formula	system	theory	remark	(2+/0) transition level below the conduction band [eV]	(2+/0) transition level above the valence band [eV]
hole-induced peroxide defect (self-trapped holes, net charge +2) in underdense amorphous InGaZnO4 (5.53 g/cm³)	on atoms within a few Å of an O site at the top of the valence band, originally bonded to Ga at 2.00 Å, Zn at 2.06 Å, In at 2.08 Å, In at 2.16 Å	HSE06 (relaxed in HSE06)	a learned potential made the glass; not checked against measurements, and a related check on crystals missed; one site in one model; includes a lasting rearrangement of the glass	1.91	0.74